Relaxed structures from a DFT study of an O vacancy near the interface of amorphous Al2O3 on β-Ga2O3(-201)

They can include metastable forms and reference structures, such as a clean host or a free molecule. Learned potentials proposed many of the starting structures, and made any amorphous part.

A reaction's end (Al48Ga60H2O161, charge +2), relaxed in r2SCAN:
271
Lattice="10.5862 0 0 0.3246 10.5813 0 0 0 25.3893" pbc="T T T"
Al 0.441 9.933 0.042
Ga 5.952 8.685 0.144
Ga 3.664 6.656 0.229
Ga 7.814 0.147 0.434
Ga 9.868 2.252 0.364
Ga 1.673 4.236 0.446
O 3.365 4.854 0.813
O 5.434 6.943 0.787
O 7.594 9.073 1.037
O 0.976 2.668 1.086
O 0.385 5.517 1.077
O 4.747 9.953 1.106
O 9.577 0.47 1.186
O 3.869 1.912 1.241
O 6.194 4.02 1.162
O 8.375 6.137 1.168
O 6.64 1.436 1.263
O 2.595 7.693 1.284
O 10.475 8.491 1.312
O 1.835 10.428 1.316
O 8.802 3.388 1.409
Ga 6.448 5.883 2.02
Ga 4.33 3.761 2.085
Ga 2.069 1.599 2.234
Ga 1.029 7.181 2.244
Ga 8.682 8.021 2.19
Ga 3.201 9.273 2.169
Ga 5.06 0.791 2.419
Ga 7.262 2.898 2.484
Ga 9.376 4.944 2.479
Ga 10.836 10.108 2.638
O 4.932 5.306 3.126
O 2.758 3.208 3.163
O 7.114 7.355 3.158
O 3.312 0.38 3.297
O 5.5 2.52 3.334
O 9.892 6.711 3.262
O 7.663 4.633 3.36
O 2.065 6.031 3.433
O 4.279 8.188 3.422
O 1.486 8.827 3.407
O 0.624 1.072 3.492
O 9.254 9.44 3.461
O 6.447 10.255 3.511
O 8.318 1.765 3.602
O 10.514 3.928 3.576
Ga 3.78 6.492 3.949
Ga 5.982 8.532 4.008
Ga 7.789 0.098 4.149
Ga 10.004 2.26 4.144
Ga 1.655 4.355 4.065
Ga 3.206 0.509 5.148
Ga 9.767 6.87 5.128
Ga 5.39 2.636 5.187
Ga 7.571 4.756 5.204
Ga 1.396 8.941 5.242
O 4.901 0.953 5.728
O 9.27 5.202 5.743
O 7.08 3.076 5.764
O 0.855 7.274 5.757
O 3.075 9.427 5.764
O 4.236 3.831 5.933
O 1.5 4.48 5.936
O 6.424 5.952 5.946
O 3.675 6.599 5.866
O 5.874 8.703 5.898
O 7.698 0.25 5.996
O 2.077 1.703 5.958
O 9.879 2.376 5.999
O 8.625 8.043 5.955
O 10.809 10.152 5.983
Ga 4.865 5.371 6.92
Ga 7.066 7.48 6.94
Ga 4.114 8.34 6.932
Ga 0.52 1.122 6.963
Ga 8.121 2.013 7.006
Ga 2.695 3.24 6.95
Ga 10.304 4.132 6.979
Ga 1.914 6.222 6.95
Ga 9.247 9.579 6.968
Ga 6.269 10.471 6.964
O 9.332 0.755 8.005
O 6.567 1.426 8.014
O 0.938 2.881 7.981
O 8.751 3.553 8.02
O 3.124 5.008 7.975
O 0.366 5.647 8.017
O 5.298 7.114 7.969
O 2.55 7.763 7.97
O 7.479 9.219 7.989
O 4.739 9.872 7.99
O 1.55 0.067 8.227
O 3.728 2.191 8.213
O 5.894 4.321 8.214
O 8.086 6.429 8.231
O 10.273 8.533 8.242
Ga 3.259 0.496 8.736
Ga 1.4 8.954 8.748
Ga 5.42 2.636 8.761
Ga 7.589 4.75 8.766
Ga 9.789 6.846 8.765
Ga 9.23 0.865 9.845
Ga 0.83 2.998 9.821
Ga 3.019 5.123 9.826
Ga 5.208 7.234 9.817
Ga 7.372 9.354 9.832
O 0.326 1.333 10.432
O 2.509 3.458 10.419
O 4.692 5.583 10.446
O 6.884 7.689 10.449
O 9.046 9.784 10.478
O 3.151 0.623 10.612
O 8.078 2.067 10.632
O 5.324 2.762 10.64
O 10.256 4.197 10.594
O 1.866 6.313 10.642
O 4.06 8.418 10.628
O 1.284 9.073 10.626
O 6.22 10.559 10.606
O 7.5 4.875 10.651
O 9.68 6.986 10.665
Ga 1.391 0.25 11.606
Ga 6.507 1.513 11.614
Ga 3.567 2.391 11.634
Ga 8.708 3.616 11.596
Ga 0.308 5.712 11.603
Ga 7.918 6.599 11.65
Ga 2.499 7.853 11.608
Ga 4.678 9.98 11.596
Ga 5.729 4.508 11.678
Ga 10.117 8.704 11.663
O 2.034 1.774 12.644
O 4.768 1.165 12.703
O 6.976 3.281 12.703
O 4.165 3.935 12.662
O 9.188 5.363 12.699
O 6.356 6.056 12.698
O 0.734 7.509 12.744
O 2.915 9.594 12.652
O 10.746 10.239 12.666
O 9.749 2.566 12.837
O 8.544 8.095 12.808
O 7.535 0.442 12.856
O 1.313 4.676 12.868
O 5.717 8.934 12.855
O 3.465 6.848 12.961
Ga 9.245 0.885 13.313
Ga 0.873 2.969 13.365
Ga 3.006 5.126 13.435
Ga 5.175 7.279 13.404
Ga 7.387 9.375 13.45
H 8.027 7.152 14.282
Al 2.867 9.751 14.403
Al 4.713 1.217 14.497
Al 6.944 3.339 14.482
Al 9.31 5.325 14.468
Al 0.735 7.577 14.51
O 4.511 10.148 14.924
O 6.351 1.735 14.97
O 8.619 3.81 15.027
O 8.023 6.497 15.016
O 1.411 0.324 15.116
O 5.696 4.469 15.147
O 0.237 5.987 15.105
O 9.133 0.87 15.181
O 0.786 2.968 15.217
O 2.228 8.27 15.165
H 10.271 8.834 15.215
O 2.931 5.086 15.263
O 5.426 7.383 15.281
O 3.592 2.327 15.356
O 7.39 9.416 15.352
Al 6.422 5.988 15.778
Al 1.947 1.813 16.029
Al 10.769 10.499 16.027
Al 4.102 3.92 16.084
Al 7.32 0.758 16.172
Al 9.681 2.789 16.239
Al 5.521 9.073 16.184
Al 1.394 5.159 16.454
Al 8.246 8.645 16.921
O 5.615 0.184 17.018
O 7.986 2.34 17.013
Al 2.344 8.331 16.987
O 0.143 1.432 17.095
O 10.473 4.225 17.192
O 7.024 5.335 17.263
O 1.474 6.811 17.332
O 3.937 9.082 17.257
O 2.647 4.14 17.404
O 1.03 9.525 17.366
O 8.622 10.317 17.386
O 6.624 8.186 17.487
O 2.611 1.07 17.561
O 5.124 3.634 17.655
O 9.244 7.335 17.662
Al 4.096 0.174 17.933
Al 6.982 3.446 18.069
Al 1.069 0.48 18.299
Al 8.199 6.005 18.359
Al 3.799 4.148 18.725
Al 0.335 7.448 18.732
Al 10.182 4.129 18.93
Al 7.719 0.57 18.967
O 8.424 4.3 18.959
O 6.584 1.957 19.14
Al 6.512 8.277 19.272
O 10.624 5.791 19.548
O 2.039 7.922 19.597
O 4.362 0.46 19.676
O 4.115 5.596 19.666
O 7.451 6.817 19.733
O 0.442 2.891 19.842
O 4.814 8.367 19.764
O 7.487 9.636 19.782
O 9.108 0.717 19.947
O 10.252 8.619 19.911
O 1.132 0.175 19.954
O 3.461 2.951 19.976
Al 3.523 7.19 20.174
Al 5.183 2.101 20.295
Al 1.917 3.084 20.819
Al 4.352 9.761 20.84
Al 10.506 1.288 20.943
Al 1.178 9.121 20.886
Al 9.029 9.607 20.933
O 5.782 3.741 20.961
Al 0.28 5.831 21.318
Al 4.982 5.307 21.355
Al 7.954 6.492 21.425
O 1.633 4.678 21.653
O 9.206 5.233 21.831
O 4.025 6.853 21.837
O 2.861 9.43 21.783
O 1.549 1.831 21.947
O 8.62 8.03 21.945
O 10.579 10.237 21.937
O 5.38 1.483 21.971
O 0.871 7.344 21.989
O 6.356 6.264 22.064
O 5.507 9.328 22.094
O 9.48 2.215 22.251
O 8.119 10.561 22.335
Al 6.133 0.076 22.767
Al 5.582 3.141 22.78
O 4.249 4.394 22.759
Al 8.868 3.734 22.919
Al 5.44 7.654 22.855
Al 2.614 4.767 23.174
Al 9.23 0.66 23.253
O 7.168 3.709 23.493
Al 3.069 9.413 23.587
Al 1.713 1.724 23.684
Al 0.951 7.373 23.737
Al 8.597 8.284 23.708
O 6.885 7.962 23.998
O 3.034 0.537 24.099
O 2.026 3.412 24.144
O 2.16 6.137 24.21
O 9.841 7.034 24.238
O 4.234 8.162 24.201
O 1.492 8.953 24.266
O 0.216 1.026 24.362
O 5.254 2.415 24.412
O 9.739 4.153 24.411
O 9.388 9.726 24.413
O 6.177 10.498 24.512
O 8.244 1.672 24.68
Al 4.468 0.97 25.154
Al 6.802 2.879 25.159
Al 9.568 5.655 25.307

A reaction's end (Al48Ga60H2O161, charge +2), relaxed in r2SCAN:
271
Lattice="10.5862 0 0 0.3246 10.5813 0 0 0 25.3893" pbc="T T T"
Al 0.415 9.978 0.032
Ga 5.936 8.713 0.141
Ga 3.643 6.685 0.226
Ga 7.783 0.178 0.415
Ga 9.844 2.277 0.359
Ga 1.648 4.258 0.479
O 3.339 4.885 0.829
O 5.412 6.971 0.784
O 7.574 9.107 1.04
O 0.945 2.692 1.107
O 0.361 5.548 1.081
O 4.736 9.982 1.109
O 9.552 0.494 1.179
O 6.174 4.054 1.182
O 8.356 6.167 1.168
O 6.625 1.465 1.275
O 3.85 1.939 1.258
O 2.578 7.723 1.287
O 10.454 8.519 1.305
O 1.815 10.458 1.32
O 8.773 3.413 1.402
Ga 6.424 5.91 2.02
Ga 4.312 3.787 2.092
Ga 2.051 1.621 2.243
Ga 1.01 7.21 2.243
Ga 8.662 8.047 2.184
Ga 3.185 9.3 2.167
Ga 5.047 0.812 2.424
Ga 7.245 2.92 2.494
Ga 9.355 4.968 2.473
Ga 10.817 10.132 2.631
O 4.914 5.33 3.136
O 2.738 3.232 3.171
O 7.095 7.377 3.156
O 3.296 0.398 3.305
O 5.486 2.538 3.347
O 9.874 6.733 3.263
O 7.652 4.651 3.371
O 2.044 6.055 3.438
O 4.259 8.211 3.429
O 1.466 8.848 3.407
O 0.606 1.09 3.501
O 9.239 9.46 3.46
O 6.428 10.275 3.525
O 8.302 1.787 3.613
O 10.493 3.952 3.577
Ga 3.759 6.515 3.953
Ga 5.964 8.549 4.012
Ga 7.775 0.116 4.148
Ga 9.99 2.283 4.148
Ga 1.633 4.379 4.069
Ga 9.755 6.876 5.128
Ga 3.195 0.513 5.156
Ga 5.383 2.637 5.197
Ga 7.565 4.762 5.212
Ga 1.382 8.95 5.241
O 4.888 0.957 5.745
O 7.07 3.083 5.782
O 9.261 5.21 5.755
O 0.843 7.281 5.759
O 3.06 9.433 5.774
O 1.49 4.485 5.943
O 3.663 6.605 5.874
O 5.857 8.702 5.908
O 7.688 0.253 5.999
O 2.067 1.707 5.974
O 9.873 2.39 6.006
O 4.233 3.83 5.951
O 6.414 5.953 5.958
O 8.608 8.046 5.952
O 10.799 10.158 5.991
Ga 4.858 5.373 6.926
Ga 7.057 7.48 6.949
Ga 4.1 8.339 6.942
Ga 0.506 1.13 6.97
Ga 8.116 2.015 7.011
Ga 2.685 3.243 6.957
Ga 10.296 4.138 6.991
Ga 1.901 6.229 6.954
Ga 9.233 9.579 6.964
Ga 6.259 10.465 6.969
O 9.327 0.765 8.006
O 6.567 1.416 8.02
O 0.93 2.892 8.006
O 8.746 3.553 8.039
O 3.12 5.004 7.973
O 0.357 5.649 8.023
O 5.281 7.106 7.989
O 2.532 7.77 7.974
O 7.464 9.21 7.991
O 4.727 9.869 8
O 1.534 0.076 8.236
O 3.718 2.194 8.232
O 5.886 4.328 8.243
O 8.078 6.427 8.239
O 10.253 8.528 8.233
Ga 3.246 0.494 8.734
Ga 1.372 8.964 8.735
Ga 5.422 2.628 8.752
Ga 7.588 4.752 8.786
Ga 9.781 6.844 8.779
Ga 9.219 0.877 9.847
Ga 3.022 5.092 9.814
Ga 5.207 7.199 9.841
Ga 7.37 9.321 9.838
Ga 0.819 3.003 9.851
O 9.043 9.79 10.447
O 0.315 1.334 10.453
O 2.513 3.44 10.45
O 4.673 5.556 10.499
O 6.878 7.657 10.464
O 3.138 0.59 10.62
O 5.346 2.72 10.629
O 1.865 6.28 10.597
O 1.249 9.078 10.621
O 6.209 10.507 10.634
O 8.084 2.071 10.666
O 10.256 4.201 10.658
O 7.509 4.875 10.679
O 9.687 6.977 10.67
O 4.033 8.366 10.653
Ga 2.444 7.836 11.548
Ga 1.36 0.243 11.639
Ga 6.514 1.471 11.616
Ga 3.577 2.303 11.596
Ga 0.299 5.736 11.62
Ga 4.651 9.935 11.621
Ga 8.701 3.631 11.658
Ga 5.789 4.471 11.653
Ga 7.912 6.61 11.737
Ga 10.094 8.704 11.661
O 4.77 1.118 12.703
O 2.021 1.78 12.659
O 6.996 3.283 12.742
O 4.281 3.784 12.662
O 6.3 6.038 12.721
O 0.832 7.407 12.717
O 8.559 8.155 12.712
O 2.873 9.573 12.671
O 10.707 10.233 12.682
O 9.151 5.414 12.805
O 7.517 0.426 12.874
O 9.741 2.59 12.871
O 1.363 4.687 12.887
O 5.635 8.858 12.86
O 3.316 6.77 13.091
Ga 9.219 0.909 13.322
Ga 0.855 2.985 13.396
Ga 3.128 4.905 13.358
Ga 7.328 9.319 13.386
Ga 5.112 7.22 13.478
Al 1.621 6.85 14.248
Al 2.783 9.758 14.434
Al 4.698 1.248 14.498
Al 6.914 3.39 14.524
H 10.276 8.976 14.517
Al 9.209 5.558 14.618
O 6.329 1.776 15.035
O 4.427 10.217 14.966
O 0.306 5.948 15.108
O 1.285 0.282 15.154
O 9.129 1.068 15.182
O 0.782 2.961 15.243
O 8.547 3.912 15.17
O 5.665 4.55 15.178
O 2.849 5.213 15.171
O 2.282 8.214 15.177
H 10.362 8.588 15.157
O 7.185 9.467 15.229
O 3.547 2.395 15.306
O 5.319 7.361 15.321
O 8.053 6.738 15.354
Al 6.439 6.07 15.898
Al 1.924 1.762 15.997
Al 7.319 0.594 16.108
Al 4.064 3.975 16.084
Al 9.692 2.766 16.219
Al 5.501 9.071 16.156
Al 10.565 10.529 16.218
Al 1.292 5.161 16.524
Al 8.279 8.243 16.576
O 8.953 9.91 16.87
Al 2.336 8.321 16.996
O 5.688 0.118 17.1
O 0.126 1.446 17.168
O 10.445 4.193 17.231
O 7.929 2.033 17.275
O 3.939 9.086 17.27
O 2.65 4.224 17.356
O 6.925 5.265 17.381
O 1.48 6.799 17.375
O 6.662 8.093 17.381
O 1.049 9.516 17.375
O 2.639 1.076 17.529
O 5.053 3.597 17.639
O 9.28 7.182 17.701
Al 4.119 0.168 17.951
Al 6.893 3.454 18.112
Al 1.119 0.467 18.297
Al 8.165 5.961 18.412
Al 3.768 4.19 18.716
Al 0.299 7.444 18.729
Al 7.674 0.848 18.949
Al 10.157 4.131 18.97
O 8.402 4.26 18.995
Al 6.575 8.361 19.155
O 6.466 2.088 19.268
O 10.641 5.782 19.579
O 2.052 7.965 19.6
O 7.529 9.773 19.593
O 4.312 0.514 19.696
O 4.116 5.633 19.651
O 7.446 6.884 19.73
O 4.873 8.43 19.724
O 9.112 0.798 19.875
O 0.433 2.921 19.879
O 10.25 8.65 19.898
O 1.135 0.209 19.957
O 3.404 3.018 19.985
Al 3.563 7.249 20.118
Al 5.067 2.167 20.368
Al 9.013 9.689 20.844
Al 4.352 9.787 20.835
Al 10.505 1.335 20.923
Al 1.885 3.142 20.862
Al 1.175 9.148 20.875
O 5.708 3.798 21.03
Al 0.265 5.875 21.339
Al 4.952 5.375 21.384
Al 7.931 6.566 21.421
O 1.606 4.721 21.704
O 9.178 5.299 21.842
O 4.031 6.939 21.798
O 2.858 9.476 21.787
O 8.583 8.118 21.914
O 10.545 10.298 21.901
O 5.296 1.544 22.029
O 1.544 1.866 21.967
O 0.849 7.396 21.994
O 6.348 6.31 22.079
O 5.514 9.381 22.086
O 9.463 2.272 22.238
O 7.762 0.071 22.27
Al 6.114 0.142 22.764
Al 5.544 3.216 22.824
O 4.229 4.498 22.828
Al 5.436 7.711 22.845
Al 8.843 3.787 22.917
Al 9.202 0.709 23.219
Al 2.581 4.808 23.22
O 7.149 3.76 23.515
Al 3.059 9.457 23.585
Al 1.698 1.757 23.7
Al 0.933 7.426 23.74
Al 8.581 8.332 23.681
O 6.875 8.01 23.997
O 3.021 0.576 24.118
O 2.005 3.443 24.175
O 2.139 6.195 24.228
O 9.819 7.083 24.23
O 4.228 8.209 24.196
O 1.475 9.005 24.264
O 0.192 1.065 24.36
O 5.235 2.475 24.45
O 9.722 4.199 24.408
O 9.357 9.777 24.384
O 6.177 10.549 24.515
O 8.222 1.711 24.674
Al 4.458 1.014 25.163
Al 6.798 2.925 25.174
Al 9.55 5.701 25.3

A reaction's end (Al48Ga60H2O161, charge +2), relaxed in HSE06:
271
Lattice="10.5862 0 0 0.3246 10.5813 0 0 0 25.3893" pbc="T T T"
Al 0.441 9.957 0.041
Ga 5.945 8.709 0.134
Ga 3.654 6.675 0.224
Ga 7.815 0.166 0.436
Ga 9.861 2.268 0.372
Ga 1.664 4.255 0.448
O 3.353 4.872 0.815
O 5.425 6.962 0.774
O 7.587 9.095 1.033
O 0.972 2.687 1.087
O 0.379 5.536 1.078
O 4.742 9.968 1.11
O 9.574 0.487 1.187
O 3.867 1.926 1.244
O 6.191 4.032 1.162
O 8.373 6.153 1.174
O 6.634 1.45 1.265
O 2.593 7.705 1.295
O 10.469 8.508 1.32
O 1.828 10.442 1.324
O 8.802 3.401 1.423
Ga 6.434 5.903 2.006
Ga 4.321 3.777 2.078
Ga 2.06 1.614 2.234
Ga 1.021 7.198 2.244
Ga 8.672 8.039 2.185
Ga 3.197 9.289 2.161
Ga 5.054 0.804 2.411
Ga 7.254 2.914 2.478
Ga 9.363 4.959 2.479
Ga 10.829 10.118 2.634
O 4.921 5.324 3.112
O 7.1 7.373 3.144
O 2.748 3.225 3.157
O 3.304 0.394 3.297
O 5.494 2.53 3.334
O 9.882 6.722 3.265
O 7.656 4.642 3.366
O 2.055 6.044 3.439
O 4.268 8.2 3.427
O 1.473 8.839 3.41
O 0.609 1.088 3.487
O 9.241 9.459 3.453
O 6.434 10.268 3.517
O 8.304 1.781 3.609
O 10.503 3.943 3.581
Ga 3.77 6.505 3.942
Ga 5.972 8.544 4.001
Ga 7.778 0.112 4.142
Ga 9.991 2.275 4.139
Ga 1.643 4.367 4.059
Ga 3.203 0.502 5.145
Ga 9.764 6.865 5.128
Ga 5.391 2.626 5.184
Ga 7.57 4.749 5.205
Ga 1.391 8.938 5.24
O 4.894 0.948 5.731
O 9.265 5.2 5.745
O 7.073 3.073 5.771
O 0.85 7.273 5.756
O 3.068 9.424 5.764
O 4.243 3.815 5.948
O 1.498 4.475 5.935
O 3.674 6.593 5.865
O 5.868 8.691 5.898
O 7.693 0.24 5.992
O 2.077 1.692 5.967
O 9.876 2.373 5.998
O 6.426 5.937 5.965
O 8.621 8.031 5.96
O 10.809 10.143 5.994
Ga 2.69 3.231 6.941
Ga 4.86 5.363 6.916
Ga 1.904 6.219 6.949
Ga 7.061 7.474 6.94
Ga 4.106 8.329 6.93
Ga 0.512 1.121 6.957
Ga 8.118 2.005 7.006
Ga 10.298 4.13 6.981
Ga 9.236 9.575 6.958
Ga 6.262 10.458 6.96
O 9.322 0.751 8.008
O 6.561 1.414 8.001
O 0.931 2.881 7.984
O 8.741 3.552 8.014
O 3.118 4.997 7.966
O 0.35 5.652 8.01
O 5.281 7.102 7.981
O 2.532 7.767 7.962
O 7.465 9.208 7.989
O 4.727 9.863 7.984
O 1.541 0.069 8.223
O 3.721 2.184 8.221
O 5.885 4.318 8.234
O 8.077 6.424 8.238
O 10.254 8.529 8.233
Ga 3.251 0.487 8.725
Ga 5.42 2.621 8.744
Ga 1.374 8.963 8.723
Ga 7.586 4.745 8.766
Ga 9.776 6.849 8.767
Ga 0.827 2.967 9.825
Ga 3.026 5.07 9.807
Ga 5.208 7.186 9.828
Ga 7.368 9.321 9.834
Ga 9.222 0.838 9.852
O 0.32 1.306 10.43
O 2.511 3.418 10.426
O 6.875 7.657 10.449
O 4.674 5.545 10.475
O 9.037 9.758 10.478
O 3.145 0.574 10.608
O 8.078 2.046 10.637
O 5.341 2.714 10.622
O 10.261 4.167 10.61
O 1.876 6.263 10.604
O 1.261 9.066 10.605
O 6.211 10.505 10.63
O 7.506 4.865 10.66
O 9.674 6.982 10.667
O 4.06 8.339 10.691
Ga 2.441 7.836 11.527
Ga 1.358 0.221 11.623
Ga 6.512 1.471 11.608
Ga 3.573 2.302 11.591
Ga 8.709 3.591 11.615
Ga 0.304 5.697 11.572
Ga 4.66 9.942 11.624
Ga 5.774 4.464 11.651
Ga 7.897 6.591 11.681
Ga 10.082 8.681 11.712
O 2.025 1.752 12.64
O 4.245 3.81 12.638
O 4.76 1.123 12.695
O 7.001 3.288 12.71
O 9.209 5.381 12.703
O 6.273 6.056 12.688
O 0.798 7.424 12.683
O 2.873 9.56 12.662
O 10.71 10.218 12.672
O 9.752 2.535 12.826
O 8.499 8.1 12.808
O 7.529 0.427 12.856
O 1.355 4.649 12.863
O 5.661 8.888 12.88
O 3.278 6.784 13.138
Ga 9.227 0.873 13.359
Ga 0.856 2.943 13.376
Ga 3.096 4.904 13.403
Ga 5.095 7.251 13.453
Ga 7.328 9.38 13.464
Al 1.568 6.966 14.217
H 8.105 7.209 14.294
Al 2.796 9.776 14.418
Al 4.676 1.244 14.496
Al 6.958 3.379 14.5
Al 9.377 5.391 14.479
O 4.442 10.192 14.925
O 6.304 1.789 14.958
O 8.64 3.879 15.007
O 8.073 6.546 15.019
O 1.313 0.298 15.147
O 0.381 5.93 15.065
O 9.107 0.994 15.208
O 0.769 2.952 15.218
O 5.697 4.518 15.152
O 2.922 5.147 15.218
O 2.244 8.264 15.182
O 3.548 2.376 15.343
O 5.427 7.4 15.293
O 7.296 9.519 15.333
H 9.793 9.038 15.726
Al 6.461 6.034 15.781
Al 1.898 1.784 16.02
Al 4.095 3.955 16.109
Al 10.63 10.495 16.127
Al 7.234 0.828 16.205
Al 9.645 2.787 16.213
Al 5.541 9.123 16.19
Al 1.356 5.171 16.527
Al 8.386 8.73 16.844
O 5.557 0.248 17.011
O 7.925 2.435 16.97
Al 2.317 8.356 17
O 0.098 1.445 17.133
O 10.47 4.228 17.204
O 7.021 5.385 17.273
O 3.93 9.1 17.26
O 2.677 4.214 17.393
O 1.488 6.82 17.369
O 6.712 8.256 17.45
O 1.031 9.543 17.419
O 8.545 10.432 17.422
O 2.583 1.097 17.556
O 5.119 3.685 17.664
O 9.266 7.362 17.709
Al 4.059 0.19 17.935
Al 6.972 3.507 18.071
Al 1.055 0.504 18.314
Al 8.194 6.065 18.366
Al 3.803 4.199 18.74
Al 0.328 7.48 18.745
Al 10.16 4.16 18.943
Al 7.692 0.608 19.011
O 8.411 4.353 18.963
O 6.576 2.009 19.145
Al 6.54 8.327 19.231
O 10.629 5.812 19.562
O 2.044 7.96 19.616
O 4.343 0.497 19.673
O 4.115 5.637 19.681
O 7.437 6.859 19.739
O 4.837 8.406 19.749
O 7.476 9.677 19.819
O 0.42 2.928 19.859
O 10.259 8.653 19.933
O 1.12 0.222 19.97
O 9.09 0.747 19.979
O 3.442 2.993 19.972
Al 3.538 7.238 20.172
Al 5.168 2.138 20.294
Al 1.899 3.118 20.823
Al 4.364 9.789 20.833
Al 1.183 9.158 20.886
Al 9.032 9.637 20.946
Al 10.496 1.32 20.957
O 5.757 3.773 20.97
Al 0.274 5.859 21.327
Al 4.975 5.347 21.367
Al 7.947 6.526 21.424
O 1.625 4.705 21.664
O 9.197 5.262 21.838
O 4.038 6.9 21.834
O 2.869 9.463 21.778
O 8.624 8.055 21.949
O 5.385 1.514 21.967
O 1.54 1.869 21.955
O 0.87 7.362 22.001
O 10.579 10.269 21.953
O 6.358 6.289 22.077
O 5.5 9.366 22.101
O 9.473 2.243 22.27
O 8.119 10.576 22.362
Al 6.13 0.107 22.771
Al 5.572 3.172 22.777
O 4.242 4.433 22.77
Al 5.444 7.69 22.85
Al 8.859 3.764 22.927
Al 2.604 4.792 23.178
Al 9.231 0.685 23.261
O 7.159 3.723 23.495
Al 3.073 9.439 23.578
Al 1.704 1.751 23.686
Al 0.95 7.401 23.742
Al 8.596 8.321 23.703
O 6.885 8 23.994
O 3.024 0.565 24.1
O 2.014 3.439 24.148
O 2.162 6.165 24.216
O 9.839 7.068 24.247
O 4.236 8.192 24.199
O 1.498 8.978 24.27
O 0.213 1.052 24.372
O 5.245 2.439 24.409
O 9.719 4.186 24.419
O 9.392 9.752 24.423
O 6.163 10.526 24.514
O 8.241 1.695 24.693
Al 4.46 0.996 25.149
Al 6.794 2.892 25.153
Al 9.565 5.687 25.309
